Calculated properties

Q: What does r²SCAN give for the point defect Zn<sub>Ni</sub> in CoNi<sub>2</sub>Sn<sub>4</sub> (space group No. 166) (substituted fraction x = 1/8)?
A: The density of states within about 0.4 eV of the Fermi level is 0.508 states/eV per atom.

Task: estimate the GGA-PBEsol result for Ni substituting for Ge in Cu2Sb-type MnAlGe (space group P4/nmm) (25% Ni).
Answer: density of states within about 0.4 eV of the Fermi level 0.541 states/eV per atom, spin polarisation near the Fermi level -6.39 %, net spin moment of the cell 7.997 μB and largest spin moment on one atom 1.987 μB